Computed values

* alpha-quartz GeO2: r²SCAN calculated min. direct gap 3.931 eV [measured: band gap 6.6 eV (hexagonal, quartz type)]
* SnCo2Ag in F-43m: GGA-PBE magnetization M 0.7 μB per atom
* PtCoRuSi6 in Cmmm: MACE-MPA-0 (machine-learned potential) modulus of rigidity (Hill average) 22.38 GPa, VRH-averaged elastic modulus E 63.96 GPa, maximum zone-centre phonon frequency ω_max of the modelled cell 360.2 1/cm, energy per atom referenced to the I4mm atomic arrangement -1.644 meV atom⁻¹
* SnZn2GeO6 in R3: HSE06@PBE calculated min. direct gap 3.253 eV
* V3In3N8 in Pm: PET-OMAD-S (machine-learned potential) (remark: without LO-TO splitting) highest phonon wavenumber at q = 0 (without LO–TO splitting) 941 1/cm
* Ni2In3V3O14 in P31m: PBE+U maximum atom-resolved spin moment 1.770 Bohr magnetons
* Ti2MoN3 in P-3m1, at 4.5 GPa: GGA-PBEsol density of states within about 0.2 eV of the Fermi energy 0.494 states/eV per atom
* VNb3TaN5 in R3m, 2 GPa: PET-MAD-S 1.6 (machine-learned potential) V/N 10 Å³ per atom
* ZnMgO2 in P-4m2: MACE-MPA-0 (machine-learned potential) ΔH_f -2.2 eV/atom
* InGaAsSb in Pmm2, +1% axial strain in the [010] direction: GGA-PBE lowest optical phonon frequency at Γ (imaginary shown as negative) 50.06 1/cm
* Mo5B6 in Cmmm: PET-OMat-S (machine-learned potential) V/N 10 Å³ per atom
* VWC2 in Pmm2: GGA-PBE density of states within about 0.2 eV of the Fermi energy 0.748 states/eV per atom, average v_F 2.918 10⁵ m/s, modulus of rigidity (Hill average) 188.7 GPa, VRH-averaged elastic modulus E 473.6 GPa, Poisson's ratio (Voigt–Reuss–Hill average) 0.255, speed of sound (longitudinal, polycrystalline) 7.293 km/s
* Ti5NbHf2Si8 in Pmm2, (010)-plane biaxial strain: +2.4%: optB88-vdW density of states within about 0.4 eV of the Fermi energy 0.578 states/eV per atom
* Cu2InAlTe4 in I-4: optB88-vdW V/N 30 Å³ per atom
* NbAlSr2O6 in P4/mmm, (001)-plane biaxial strain: -0.8%: DFT-LDA calculated min. direct gap 1.130 eV
* SiO2 in Fddd, +2.4% axial strain in the [001] direction: Tersoff (force field) strain-induced change in total energy 1.984 meV atom⁻¹, longitudinal stress in uniaxial tension (+) or compression (−) 1.820 GPa